First-principles data

At the PBEsol + dilute-defect thermodynamics level, orthorhombic HfSi (hafnium monosilicide) (space group Pnma) (0.2 at.% Hf-rich) (remark: the same calculation in r2SCAN missed its lab check on diffusion in compounds; a lower path may exist) shows an apparent b-axis diffusion activation energy at 300 °C, Si antisite–vacancy complex mechanism, formation plus migration of 14.08 eV and a Q$_{eff}$ for Hf interstitial-mediated diffusion, ∥ b, 300 °C (E$_f$ + E$_m$) of 7.33 eV.
According to r²SCAN + dilute-defect thermodynamics, Ti5Si3 (space group P63/mcm) (0.2 at.% excess Ti) (remark: this method missed its lab check on diffusion in compounds; a lower path may exist; uses lower magnetic states in which it wasn't relaxed) has an apparent c-axis diffusion activation energy at 300 °C, Si antisite–vacancy complex mechanism, formation plus migration of 10.17 eV.